Simulation summary

initially bare TiN(100), after 11.2 exchanges per nm² of N for 2 O, one impact of a neutral 25 eV Ar atom, normal incidence, trajectory passing 1.72 Å from an O atom 0.4 Å above the top and 1.61 Å from an O atom 0.2 Å above the top, slab at 0 K, depth measured down from the host's highest atom, negative above it by r²SCAN molecular dynamics (remark: one trajectory, not a mean) → total kinetic energy of the slab atoms after 40 fs 12.10 eV, total kinetic energy of the slab atoms after 53.8 fs 9.39 eV, total kinetic energy of the slab atoms after 72.6 fs 7.84 eV, total kinetic energy of the slab atoms after 97.9 fs 7.48 eV, total kinetic energy of the slab atoms after 134.8 fs 8.71 eV, total kinetic energy of the slab atoms after 151.6 fs 9.97 eV
clean Cu(111) surface, one impact of a neutral 50 eV Ar atom, target at 0 K, bombarded at 30° to the normal, line of incidence 0.44 and 1.77 Å from two Cu atoms in the top surface plane, depth zero at the highest host atom, negative on the vacuum side by r²SCAN molecular dynamics (remark: one trajectory, not a mean) → total kinetic energy of the slab atoms after 130.2 fs 10.76 eV, total kinetic energy of the slab atoms after 213.9 fs 9.38 eV
clean W(110) surface, one impact of a neutral 50 eV Ar atom, incident 30° off normal, on a line 0.55 Å from W at the top and 0.63 Å from W 2.1 Å below the top, slab at 0 K, depth measured down from the highest host atom, negative above it by r²SCAN molecular dynamics (remark: one trajectory, not a mean) → total kinetic energy of the slab atoms after 0.8 fs 0.00 eV, total kinetic energy of the slab atoms after 5 fs 0.00 eV, total kinetic energy of the slab atoms after 9.2 fs 0.00 eV, total kinetic energy of the slab atoms after 13.4 fs 0.00 eV, total kinetic energy of the slab atoms after 17.6 fs 0.01 eV, total kinetic energy of the slab atoms after 22.2 fs 0.75 eV
rearranged form of amorphous Si3N4 with F and NH, one impact of a neutral 5 eV O atom, incident along the normal, on a line that passes 1.77 Å from H 0.7 Å above the top and 1.30 Å from N at the top, slab at 0 K, depths below the host's highest atom, negative above it by r²SCAN molecular dynamics (remark: the total energy wasn't well conserved; one trajectory, not a mean; a learned potential made the glass) → total kinetic energy of the slab atoms after 1.2 fs 0.00 eV, total kinetic energy of the slab atoms after 9.2 fs 0.00 eV, total kinetic energy of the slab atoms after 17.2 fs 0.01 eV, total kinetic energy of the slab atoms after 25.3 fs 0.14 eV, total kinetic energy of the slab atoms after 33.5 fs 0.57 eV, total kinetic energy of the slab atoms after 41.9 fs 2.32 eV